First-principles data

Formula & Symmetry & System & Functional & Remark & Result & experiment \\
\hline
Ir3Ni & R-3m, No. 166 & - & r2SCAN with spin–orbit coupling & - & magnetocrystalline anisotropy energy per unit volume 2.59 MJ/m³; magnetic anisotropy energy (MAE) 0.87 meV per magnetic atom & - \\
V2Zn3TeO10 & P21/c, No. 14 & - & r2SCAN & - & Fröhlich α (holes) 4.98; polaron binding energy for holes 272 meV & - \\
hcp Dy & - & - & HSEsol & 4f moments left out & spin moment of dysprosium 0.36 μB & ordered moment = 9.5 μB (for Dy, same in ferromagnetic and helical states, neutron diffraction) \\
CrLiKCl6 & C2, No. 5 & - & r2SCAN with spin–orbit coupling & - & Cr orbital magnetic moment (spin quantization axis along [4 0 −1]) -0.039 μB; orbital moment of Cr with magnetisation in the [0.29 0 1] direction -0.045 μB & - \\
VNb2S4 & C2/m, No. 12 & - & r2SCAN with spin–orbit coupling & - & orbital moment of V with magnetisation in the [0.24 0.05 1] direction -0.023 μB; orbital moment of V with magnetisation in the [−0.38 1 0.08] direction -0.025 μB & - \\
Ga3Au2Ca2 & C2/m, No. 12 & - & r2SCAN & - & Vzz at the Au nucleus -9.20 ×10²¹ V/m²; asymmetry parameter of the electric field gradient at Au 0.54 & - \\
MgB2C2 & Cmce & interstitial B & DD-RSH-CAM & further charges may be stable & ε(-/2-) − Ev 1.71 eV; Ec − ε(-/2-) 0.27 eV & - \\
Al3AuIr2Hf3 & P-62m, No. 189 & Mössbauer hyperfine parameters of 193Ir & r2SCAN & - & Ir quadrupole splitting 6.83 mm/s; Vzz at the Ir nucleus 44.3 ×10²¹ V/m²; asymmetry parameter of the electric field gradient at Ir 0.00 & - \\
NpSr2Cs3Se6 & C2/m, No. 12 & - & HSE06 & - & calculated minimum direct energy gap 1.49 eV & - \\
CoGaRhO4 & P4122 & - & r2SCAN+U shifted to the HSE06 gap & - & calculated optical absorption onset relative to Eg 0.46 eV; direct absorption onset at α = 10 μm⁻¹ 3.58 eV; η_max of an ideal 0.5 μm thick solar cell (direct transitions only) 3.2 % & - \\
FeOCl & Pmmn & - & r2SCAN with spin–orbit coupling & - & magnetocrystalline anisotropy energy per unit volume 0.48 MJ/m³; magnetic anisotropy energy (MAE) 0.15 meV per magnetic atom & - \\
aluminum(111) bonded to lithium chloride (001) & - & - & r2SCAN+rVV10 & - & interfacial separation 3.53 Å & - \\
Cu2SrGeSe4 & Ama2, No. 40 & - & r2SCAN & - & Sr root mean square displacement (1D RMSD) at 298 K 0.118 Å; Cu root mean square displacement (1D RMSD) at 298 K 0.129 Å; Ge root mean square displacement (1D RMSD) at 298 K 0.094 Å; Se root mean square displacement (1D RMSD) at 298 K 0.102 Å & - \\
In4CdSb4Se & R3m, No. 160 & - & r2SCAN with spin–orbit coupling & The undoped crystal's own electrons and holes change the coefficient by 10 μV/K or more up to 10¹⁸ per cm³ at 300 K, up to 10¹⁹ at 600 K and up to 10²⁰ at 900 K, and the second set's often at heavier doping and lower temperature too. Those values, of which some even have their sign reversed, hang on the gap, and on giving electrons and holes the same relaxation time. r2SCAN can close a real gap. HSE06 gives these bands a gap of 0.09 eV & σcc/τ at zero doping and T = 300 K 0.22 ×10¹⁸ per Ω m s; σcc/τ at zero doping and T = 600 K 0.68 ×10¹⁸ per Ω m s; σcc/τ at zero doping and T = 900 K 1.3 ×10¹⁸ per Ω m s & - \\
CuPd4Ni3 & C2/m, No. 12 & - & r2SCAN & - & 3d orbital population per Ni atom (occupied states) 8.7; Ni 3d-band center vs. EF (occupied states) -2.10 eV; 4d orbital population per Pd atom (occupied states) 9.4; Pd 4d-band center vs. EF (occupied states) -3.10 eV; 3d orbital population per Cu atom (occupied states) 9.8; Cu 3d-band center vs. EF (occupied states) -2.35 eV & - \\
MnNiRhPt & Pmmm & - & r2SCAN with spin–orbit coupling & - & Rh orbital magnetic moment (spin quantization axis along a) 0.039 μB; Pt orbital magnetic moment (spin quantization axis along a) 0.027 μB & - \\
Ir2GaBiS6 & P21/m, No. 11 & Bi-site Gd (GdBi), in the growth that favours it most & r2SCAN with HSE06 band edges & - & formation energy (charge 0, Fermi level at VBM) 0.34 eV & - \\
Ru3V2Nb & P4/mmm, No. 123 & - & r2SCAN & - & distance to the convex hull 12 meV per atom & - \\
OsBaF6 & R-3, No. 148 & - & r2SCAN & - & Os quadrupolar coupling magnitude 1090 MHz; highest ν_NQR(Os) 545 MHz & - \\
AuCa2Te & Cmcm, No. 63 & Mössbauer hyperfine parameters of 197Au & r2SCAN+rVV10 & - & Au quadrupole splitting 1.45 mm/s; Vzz at the Au nucleus 12.3 ×10²¹ V/m²; asymmetry parameter of the electric field gradient at Au 0.84 & - \\
SnSr3Te4 & P4/mmm, No. 123 & - & HSE06 with spin–orbit coupling & - & S_undoped(600 K) with DOS scattering 15 uV/K; S_undoped(900 K) with DOS scattering 30 uV/K & - \\
Bi2Te2Se on In2Se3-tet & - & - & r2SCAN+rVV10 with HSE06 band edges & - & CBO (Bi2Te2Se relative to In2Se3-tet) -1.110 eV & - \\
film of silicon(100) (Fd-3m) on PZT 50/50 (100) (I4mm) [perovskite (110)] & - & - & r2SCAN+rVV10 with HSE06 band edges & - & VBO (Si relative to Pb2ZrTiO6) 2.25 eV; CBO (Si relative to Pb2ZrTiO6) 0.25 eV & - \\
BiAu4Mn & P4/mmm, No. 123 & - & r2SCAN with spin–orbit coupling & - & m_orb(Mn) for M ∥ c 0.011 μB; Mn orbital magnetic moment (spin quantization axis along a) -0.020 μB & - \\